formula  space group  case  functional  remark  result
slab model of the orthorhombic Pca21 HfO2 (101) surface (free-standing, 4 cation layers)  -  polar axis c, 1×2 cell, with 1 × (O²⁻ added on the positive face and O²⁻ taken off on the negative face) per 73 Å² cell  r2SCAN+rVV10  not checked against measurements; it may have no barrier to the lower form; only metastable  layer-averaged cation Bader charge (cation layer 1, numbered from the positive face of the polarisation) 2.56 e; layer-averaged cation Bader charge (cation layer 2, numbered from the positive face of the polarisation) 2.63 e; layer-averaged cation Bader charge (cation layer 3, numbered from the positive face of the polarisation) 2.65 e; layer-averaged cation Bader charge (cation layer 4, numbered from the positive face of the polarisation) 2.59 e
Si(CH3)(OH)2–OSi(OH)3 + OH⁻(aq) (Si–O cleavage, low-k SiCOH cluster model)  -  3 further explicit waters, etchant at 1 mol/L, associative path  ωB97M-V/SMD//B3LYP-D4  this method missed its lab check  ΔG_RC relative to isolated reactants (T = 25 °C) -21.0 kJ mol⁻¹; first transition-state free energy with respect to infinitely separated reactants (silicon–oxygen bond formation and hydrogen transfer, 25 °C) 37.9 kJ mol⁻¹; G_rel of the intermediate (adduct, 25 °C, separated reactants as reference) 17.8 kJ mol⁻¹; relative free energy of TS2 at 25 °C (Si-O cleavage, separated reactants taken as zero) 32.6 kJ mol⁻¹; ΔG of the product complex vs. separated reactants (25 °C) -8.3 kJ mol⁻¹
TiSi2  Fddd  Co diffusing interstitially, axes a < b < c  optB86b-vdW on r2SCAN geometries  -  local magnetic moment on Co in the transition state 0.0 μ_B
the 180° domain wall on (11-20) in wurtzite Zn0.917Be0.083O  -  the armchair inversion boundary, one random arrangement of 240 sites  HSE06 on r2SCAN+rVV10 geometries  not checked against measurements  E_DW 171 mJ/m²; average domain wall migration barrier per unit area for a one-step advance of a flat wall 134 mJ/m²
reaction Ir(Me-amd)* → Ir(CH3NC(CH3)NCH2)* + H* on Ir(111)  -  Me-amd: N,N'-dimethylacetamidinate  harmonic transition-state theory on optB88-vdW//rev-vdW-DF2  the same calculation in rev-vdW-DF2 missed its lab check on barriers  log10 of the rate constant of the forward reaction in s⁻¹ at 200 °C 2.7; log10 of the rate constant of the forward reaction in s⁻¹ at 300 °C 4.2; log10 of the rate constant of the forward reaction in s⁻¹ at 400 °C 5.3; log10 of the reverse reaction rate per site in s⁻¹ at unit coverages and 300 °C 3.6
bare NiAl(110)  -  surface Al atom (bonded to 6 Ni and 4 Al, and to O of the adsorbate; 0.1 Å above the adsorbate-free surface's top heavy atom; one of 2 alike) beside intact adsorbed Cr(CO)6, coverage 1.08 per nm²  r2SCAN+rVV10  at best metastable, as a reacted form is lower  minimum bond distance r_min(Al–Ni) 2.41 angstrom; longest Al-Ni bond distance 2.61 angstrom; smallest bonded Al–Al distance 2.81 angstrom; maximum bond distance r_max(Al–Al) 3.02 angstrom; r(Al_surf–O_ads) 1.97 angstrom
a-InGaZnO (In:Ga:Zn = 2:1:1)  -  O atom (bonded to 2 In and 1 Ga; 3.08 Å from the defect) at interstitial H (charge -1; as a hydroxyl; nearest metals Ga at 2.5 Å, Ga at 2.6 Å, In at 2.8 Å, Ga at 3.1 Å and Ga at 3.1 Å)  r2SCAN  not checked against measurements; a learned potential made the glass; it may ionize in a larger cell; metals trap two of the electrons, and in HSE06 such forms are almost never as stable as charge +1; includes a lasting rearrangement of the glass; without the cell's charged background, about 0.2 eV higher per unit of positive charge; with the core hole its sign may differ  initial-state oxygen 1s core-electron binding energy minus its mean value in the film without defects 0.51 eV; defect-induced initial-state shift in the O 1s binding energy of the same atom 0.09 eV
Mg substituting for one Si atom in the outermost atomic layer of Si-terminated IrSi(011)  -  axes b < a < c  r2SCAN+rVV10 on rescaled rev-vdW-DF2 geometries  the same calculation in rev-vdW-DF2 missed its lab check on pure metals  formation energy of substitutional Mg on the Si site (referenced to the elemental solids) 0.34 eV
OH-terminated amorphous SiO2 (4.1 OH nm⁻²)  -  reaction [C2H3O2]* + Hf(NEtMe)4 → NEtMe* + [C2H3O2]Hf(NEtMe)3 (Hf(NEtMe)4 = tetrakis(ethylmethylamido)hafnium) at a full inhibitor layer of acetic acid (bound by AcOH + OH* → C2H3O2* + H2O; 3.4 per nm²), 1.45 nm² cell  r2SCAN+rVV10  an unconfirmed saddle; one patch of a glass that a learned potential made; the slab has a lower form  d_TS(Hf–O), reacting atoms 3.21 angstrom; d_TS(N–Si), reacting atoms 1.81 angstrom; d_TS(Hf–N), reacting atoms 2.67 angstrom; d_TS(O–Si), reacting atoms 2.19 angstrom
F⁻ formation from gaseous RuF(CO)4 by electron-induced ion-pair dissociation, leaving Ru(CO)4⁺  -  -  ωB97M-V//ωB97X-D3(BJ)  not checked against measurements  0 K thermochemical threshold energy 7.40 eV
β-Ga2O3  -  H–C defect pair (H_i–C_O), charge +1, at a 3-fold site of O, C1 symmetry, local vibrational mode: the 2nd highest of 4, a bend or wag of H across its bond to O  HSE06 at r2SCAN's lattice  -  harmonic wavenumber for a supercell of 80 lattice sites with single-k-point sampling 1387 cm^-1
gaseous Ti(SiH3)4⁻  -  doublet, anion of: tetrakis(silyl)titanium  ωB97X-D3(BJ)  -  ZPE 2.540 eV
O vacancy near the interface of SiO2 on Si3N4  -  2.7 Å into the amorphous SiO2 from interface 1, at a site bonded to 2 Si  HISS  one site in one model; the same calculation in HSE06 missed its lab check  effective correlation energy U (negative for negative-U behavior), charge state +1 0.56 eV; effective correlation energy U (negative for negative-U behavior), charge state 0 2.56 eV; effective correlation energy U (negative for negative-U behavior), charge state -1 0.73 eV
C2H3⁻ formation by dissociative electron capture in gaseous GeH3(vinyl) with loss of neutral GeH3  -  -  B2GP-PLYP-D3(BJ)//ωB97X-D3(BJ)  not checked against measurements  0 K thermochemical threshold energy 3.07 eV
the reaction TiF4* + AlCl3* → AlCl3F* + TiF3* on Al-terminated γ-TiAl(110)  -  -  harmonic transition-state theory on rev-vdW-DF2  this method missed its lab check on barriers  log₁₀(k_1/s⁻¹), forward step, per site with θ = 1 for each adsorbed reactant, T = 200 °C 3.6; log₁₀(k_1/s⁻¹), forward step, per site with θ = 1 for each adsorbed reactant, T = 300 °C 5.2; log₁₀(k_1/s⁻¹), forward step, per site with θ = 1 for each adsorbed reactant, T = 400 °C 6.3; log10 of the reverse reaction rate per site in s⁻¹ at unit coverages and 300 °C 12.3
gas-phase abstraction Pt(acac)2 + OH → Pt(CH3C(O)CHC(CH2)O)(acac) + H2O  -  acac: acetylacetonate  PW6B95-D3(BJ)//ωB97X-D3(BJ)  the same calculation in ωB97M-V missed its lab check on activation energies  enthalpy of activation at 298 K (doublet pathway, from separated reactants) -14.0 kJ mol⁻¹
Cu  Fm-3m  randomly distributed O interstitials, 5.8 per 100 lattice sites, atoms at rest, averaged over directions  PBEsol + Kubo-Greenwood  not checked against measurements  residual resistivity ρ_0 38.7 μΩ·cm; residual resistivity per unit defect concentration 6.7 μΩ cm per % of sites
reaction 1.321 NbSi2(s) + NbI5(g) → 0.4643 Nb5Si3(s) + 5/4 SiI4(g)  -  -  optB88-vdW//rev-vdW-DF2  this method missed its lab check, putting depositions too far uphill  ΔE_el for the reaction -0.13 eV; reaction free energy ΔG(T = 200 °C, p_i = 1 bar for each gas) -0.30 eV; reaction free energy ΔG(T = 300 °C, p_i = 1 bar for each gas) -0.33 eV; reaction free energy ΔG(T = 400 °C, p_i = 1 bar for each gas) -0.36 eV
TaSi2  P6_222  Ta vacancy at the (0001) stacking fault, with a shift of 1/6[2-1-10]  r2SCAN  not checked against measurements  ΔE_seg (site adjacent to the fault plane, nearest position, negative = segregation favored) 0.684 eV; minimum segregation energy among sites near the fault, negative if attractive 0.281 eV
CH3CH2CH adsorbed on N/Ti-terminated TiN(100)  -  -  rev-vdW-DF2  -  shortest interfacial C–N bond, adsorbate C to surface N 1.46 angstrom; shortest interfacial C–Ti bond, adsorbate C to surface Ti 2.18 angstrom; longest C-H bond length in the adsorbate 1.13 angstrom; d_max(C-C) within the adsorbate 1.53 angstrom
4H-SiC  -  Cr substituting for Si (Cr_Si), in its lowest form at each charge  HSE06  not checked against measurements  minimum principal component of the elastic dipole tensor, charge state -1, Fermi level at the valence band maximum (positive for expansion) 4.9 eV; P_2 (principal elastic dipole components ordered P_1 ≤ P_2 ≤ P_3, positive = expansive), q = -1, E_F = E_VBM 7.0 eV; maximum principal elastic dipole, charge -1, E_F − E_VBM = 0 (positive for expansion) 10.3 eV
an isolated pair of neutral Ru atoms  -  lowest electronic state found, spin-unrestricted  scalar-relativistic MP2  unlike r2SCAN's  net unpaired electron count at an internuclear distance of 0.7 Å 4; net unpaired electron count at an internuclear distance of 2 Å 0.00
Rh2Si  Pnma  Rh vacancy (V_Rh)  r2SCAN + transition-state theory with r2SCAN vibrations  this method missed its lab check on diffusion in compounds  log10 of the defect diffusion coefficient along the a axis in cm²/s at 300 °C -14.8
F interstitial near the amorphous HfO2/amorphous InGa3Zn2O8 interface  -  0.1 Å into the amorphous HfO2 from interface 1, bonded to 1 Hf + 1 Zn at charge +1, bonded to 2 Hf + 1 Zn at charge -1  TASK  one site in one model; shallow levels aren't counted  equilibrium trap charge state with E_F at E_v of a-InGa3Zn2O8 0.00 e; thermodynamically stable charge state for E_F at the a-InGa3Zn2O8 CBM -1 e